DFT results

monoclinic LiRuPb₂O₆ (space group P2₁/c), N incorporated on the O sublattice (N_O) (site 3 of 3), substitution level 1/24 by PBEsol -> density of states within about 0.4 eV of the Fermi energy 0.360 states/eV per atom, spin polarisation near the Fermi level 6.59 %, net spin magnetization integrated over the cell 2.345 μB, maximum site-projected spin moment 0.588 μB
orthorhombic ordered Ge₀.₁₂₅Si₀.₈₇₅ (space group Pmn2₁), neutral interstitial Si (Siᵢ), 32-atom host supercell, Si-rich regime by SevenNet-0 (machine-learned potential) -> E_form 2.75 eV
Ta2W2SSe7 (space group P3m1), Bi substituting for Se (site 3 of 7), 1 in 21 by PET-MAD-S 1.6 (machine-learned potential) (remark: doubtful: it includes the strain energy of another functional's geometry) -> substitutional energy 1.94 eV
rhombohedral TiTaCN (space group R3m), neutral C vacancy (V_C), supercell of 28 atoms by r²SCAN -> density of states within about 0.4 eV of the Fermi energy 0.370 states/eV per atom
V3Co (space group Pm-3n), Ru substituting for Co, 1 in 8 by PET-OMat-S (machine-learned potential) -> substitutional energy -0.25 eV
orthorhombic La₂AsTe (space group Pmmn) by HSE03 -> atomic volume 31.7 Å^3/atom
LaYO3 (space group P-6m2), Zr substituting for La, 1 in 6 by PBEsol -> substitutional energy 0.29 eV
rhombohedral Zr₂TiVN₄(112̄0) (space group R3m), film thickness 7.7 Å by HSE03 (remark: doubtful: it includes the strain energy of another functional's geometry) -> E_surf 2.39 J/m²
tetragonal MgZn₂Se₃ (space group I4̄m2), neutral Cu interstitial defect (Cuᵢ), supercell of 30 atoms by r²SCAN -> greatest distance moved by any host atom 0.102 Å
cubic AgSnSb(110) (space group F4̄3m), film thickness 7.1 Å by HSE06 (remark: doubtful: it includes the strain energy of another functional's geometry) -> E_surf 0.42 J/m²
SnZnTe2, sheet by HLE16 (remark: doubtful) -> EA 5.57 eV
Zr6BI12 (space group R-3), neutral B interstitial, 38-atom cell, from the pure elements by HSE06 (remark: doubtful: it includes the strain energy of another functional's geometry) -> E_form 1.30 eV